Simulation summary

rhombohedral Cs2LaU3O12 [R-3m]
functional: r2SCAN
cesium electric field gradient (V_zz): 0.02 ×10²¹ V/m²
lanthanum electric field gradient (V_zz): 11.2 ×10²¹ V/m²
EFG asymmetry parameter η at the La site: 0.00
La quadrupolar coupling constant C_Q (absolute value): 56.0 MHz
highest nuclear quadrupole resonance frequency of lanthanum: 12.0 MHz

tetragonal Ba2Pd4In3Sb [P-4m2]
functional: r2SCAN
CIE 1976 lightness: 84
a* value: -1
CIELAB yellow-blue coordinate b*: 20
colour coordinate C* (CIELAB): 20

monoclinic Ba8IrAu2 [C2/m]
functional: r2SCAN
C11: 23.2 GPa
C12: 12.9 GPa
C13: 10.8 GPa
C22: 23.7 GPa
C23: 12.6 GPa
C33: 26.2 GPa

tetragonal Mn2TiGa [P4/mmm]
functional: r2SCAN
volume: 13.6 Å³/atom

hexagonal CaMnZnH6 [P63/mmc]
functional: r2SCAN
average Ca Bader charge: 1.53 e
average Mn Bader charge: 0.59 e
average Zn Bader charge: 0.73 e
average H Bader charge: -0.47 e

orthorhombic PdTeO4 [Pbcn]
functional: r2SCAN
bulk elastic modulus: 164 GPa

orthorhombic Y2ZrRhPt2Zn3 [Amm2]
functional: r2SCAN
mean Y Bader volume: 14.8 Å^3
mean Zr Bader volume: 14.2 Å^3
mean Rh Bader volume: 21.9 Å^3
mean Pt Bader volume: 27.3 Å^3
mean Zn Bader volume: 15.9 Å^3

tetragonal FeRu3Ga2 [P4/mmm]
functional: r2SCAN
remark: metallic, and in good metals electrons carry most of the heat
bulk-to-shear modulus ratio: 2.09
longitudinal wave velocity: 6.02 km s⁻¹
transverse wave speed c_T: 3.25 km s⁻¹
Debye sound velocity v_D: 3.63 km s⁻¹
Debye temperature θ_D: 457 K
κ_L,min: 1.2 W/m·K

trigonal Cs3HgZn2F9 [P-3m1]
functional: r2SCAN
electron band mass: 0.52 m_e

triclinic C7H12Cl3NO4 [P-1]
functional: r²SCAN+rVV10
heat of formation: -0.50 eV atom⁻¹

orthorhombic NiRh5Ir6 [Immm]
functional: r2SCAN
N(E_F) with SOC: 1.14 per eV per atom
binding energy per atom relative to free atoms (SOC included): 5.77 eV atom⁻¹

trigonal C6H18Cl2N18NiO4 [P3]
functional: r²SCAN+rVV10
hole effective mass along the c axis: 22 m_e